Simulation summary

formula, system, theory, remark, result
"octafluorocyclobutane adsorbed on hydroxylated hexagonal La2O3(0001), with 10.0 OH per nm²", "coverage 0.83 per nm², intact", RPBE-D3//r2SCAN+rVV10, "not checked against measurements; one of several forms of this termination; the surface is metastable, as it has a lower form; a bond of the surface opens", Ead (negative values indicate attraction to the surface) -0.29 eV
"SiHMe3 adsorbed on Si(100)-(2×1), with one H on each dimer atom", "coverage 0.85 per nm², intact", rev-vdW-DF2//r2SCAN+rVV10, not checked against measurements, Ead (negative values indicate attraction to the surface) -0.32 eV
Mo(CO)6 adsorbed on Mo(110) precovered with 9.1 O per nm², 1.75 nm² cell, RPBE//rev-vdW-DF2, the same calculation in rev-vdW-DF2 missed its lab check on clean surfaces, "adsorption energy, with more negative values meaning stronger binding -0.57 eV; change in adsorption energy relative to the clean surface (positive = weaker binding) 1.48 eV"
HfF4 adsorbed on bare Cu2O(111), "coverage 0.81 per nm², intact", ωB97M-V//r2SCAN+rVV10, "not checked against measurements; distant slab atoms move, so it may depend on the cell's size; the surface is metastable, as it has a lower form", Ead (negative values indicate attraction to the surface) -2.65 eV
HCl on Si-terminated Mo5Si3(110), -, RPBE//rev-vdW-DF2, the same calculation in rev-vdW-DF2 missed its lab check, "adsorption energy, with more negative values meaning stronger binding 0.02 eV"
"HexSH adsorbed on Si0.5Ge0.5(100)-(2×1), with one H on each dimer atom", "molecular adsorbate, areal density 0.82 nm⁻²", RPBE-D3//r2SCAN+rVV10, not checked against measurements; one random arrangement of the alloy, Ead (negative values indicate attraction to the surface) -0.49 eV
BuSH adsorbed on amorphous SiO2 with 4.1 Si-CH3 per nm², "molecular adsorbate, areal density 0.69 nm⁻²", HSE06-D3//r2SCAN+rVV10, "not checked against measurements; one small patch, and a learned potential made the glass", Ead (negative values indicate attraction to the surface) -0.72 eV
"GeH4 adsorbed on Ge(100)-(2×1), with one Cl on each dimer atom", "coverage 0.78 per nm², intact", RPBE-D3//r2SCAN+rVV10, not checked against measurements, Ead (negative values indicate attraction to the surface) -0.14 eV
"tricarbonyl(2,3-dimethylbutadiene)ruthenium adsorbed on hydroxylated monoclinic ZrO2(-111), with 4.5 bridging OH per nm²", "molecular adsorbate, areal density 0.75 nm⁻²", HSE06-D3//r2SCAN+rVV10, not checked against measurements, Ead (negative values indicate attraction to the surface) -1.12 eV
"EtSH adsorbed on bare TiN(111), ending in Ti", "molecular adsorbate, areal density 1.08 nm⁻²", vdW-DF2, "the same calculation in r2SCAN+rVV10 missed its lab check; at best metastable, as a reacted form is lower in r2SCAN+rVV10", Ead (negative values indicate attraction to the surface) -1.42 eV
"GaMe3 adsorbed on fluorinated monoclinic HfO2(001), with 7.6 bridging F per nm²", "molecular adsorbate, areal density 0.95 nm⁻²", RPBE-D3//r2SCAN+rVV10, "not checked against measurements; one of several forms of this termination; the surface is metastable, as it has a lower form", Ead (negative values indicate attraction to the surface) -0.67 eV
CH4 on chlorinated r-TiO2(110) with terminal and bridging Cl densities of 2.6 and 2.6 nm⁻², "molecular adsorbate, areal density 0.87 nm⁻²", RPBE-D3//r2SCAN+rVV10, not checked against measurements; depends on the slab's thickness, Ead (negative values indicate attraction to the surface) -0.30 eV
"CH2F2 adsorbed on fluorinated α-Al2O3(0001), with 15.3 bridging F per nm²", "coverage 0.73 per nm², intact", RPBE-D3//r2SCAN+rVV10, not checked against measurements, Ead (negative values indicate attraction to the surface) -0.14 eV
"NO/a-InGaZnO4, clean amorphous surface", "molecular adsorbate, areal density 0.86 nm⁻²", rev-vdW-DF2//r2SCAN+rVV10, "not checked against measurements; one small patch, and a learned potential made the glass; a bond of the surface opens", Ead (negative values indicate attraction to the surface) -0.30 eV
MoO2* on Si-terminated tetragonal MoSi2(112) with O* preadsorbed at 12.1 nm⁻², A = 1.24 nm², r2SCAN+rVV10//rev-vdW-DF2, "the same calculation in rev-vdW-DF2 missed its lab check on clean surfaces; the surface itself rearranges; the layer rearranges into a higher form than its reference, and a lower one may exist; the layer has a lower arrangement that the search missed; may include a further rebuilding of the surface", "adsorption energy, with more negative values meaning stronger binding -5.09 eV; change in adsorption energy relative to the clean surface (positive = weaker binding) 1.40 eV"
AlF on Rh(111), -, r2SCAN+rVV10//rev-vdW-DF2, the same calculation in rev-vdW-DF2 missed its lab check; the slab's lower magnetic state isn't used, "adsorption energy, with more negative values meaning stronger binding -3.70 eV; formation energy (reference species: Al(s), HF(g), H2(g)) -3.24 eV"
Ta(NtBu)(NEt2)3 adsorbed on bare Ru(0001), "coverage 0.63 per nm², intact", vdW-DF2, the same calculation in r2SCAN+rVV10 missed its lab check, Ead (negative values indicate attraction to the surface) -0.74 eV
"SiH4 adsorbed on hydroxylated MgO(111), with 13.1 bridging OH per nm²", "molecular adsorbate, areal density 1.09 nm⁻²", r2SCAN+rVV10, not checked against measurements, Ead (negative values indicate attraction to the surface) -0.19 eV
SiI3OC(CH3)(CHC(CH3)(O)) adsorbed on Si-terminated NiSi2(111), -, optB88-vdW//rev-vdW-DF2, "the same calculation in rev-vdW-DF2 missed its lab check; a lower, chelated state may have been missed", "adsorption energy, with more negative values meaning stronger binding -2.19 eV; formation energy relative to CH4(g), H2O(g), SiH4(g), HI(g) and H2(g) 0.51 eV"
"CO2 adsorbed on hydroxylated rutile SnO2(110), with 4.7 terminal OH and 4.7 bridging OH per nm²", "molecular adsorbate, areal density 0.78 nm⁻²", rev-vdW-DF2//r2SCAN+rVV10, not checked against measurements; depends on the slab's thickness, Ead (negative values indicate attraction to the surface) -0.24 eV
"octafluorocyclobutane adsorbed on AlN(0001), with NH2 on three in four of the top Al atoms and NH3 on the rest", "coverage 1.00 per nm², intact", r2SCAN+rVV10, not checked against measurements; the slab has an unscreened polarization field, Ead (negative values indicate attraction to the surface) -0.40 eV
PF3 adsorbed on Ir(111) precovered with 5.6 CO per nm², 1.61 nm² cell, optB88-vdW//rev-vdW-DF2, the same calculation in rev-vdW-DF2 missed its lab check on clean surfaces, "adsorption energy, with more negative values meaning stronger binding -1.87 eV"
atomic Cl adsorbed on Si-terminated C54-TiSi2(111) precovered with 3.7 N(CH3)2 per nm², A = 1.36 nm², r2SCAN+rVV10//rev-vdW-DF2, the same calculation in rev-vdW-DF2 missed its lab check on clean surfaces, "adsorption energy, with more negative values meaning stronger binding -3.42 eV; change in adsorption energy relative to the clean surface (positive = weaker binding) -0.10 eV"
CO adsorbed on the clean Pt(111) surface, "molecular adsorbate, areal density 0.94 nm⁻²", RPBE, the same calculation in r2SCAN+rVV10 missed its lab check, Ead (negative values indicate attraction to the surface) -1.45 eV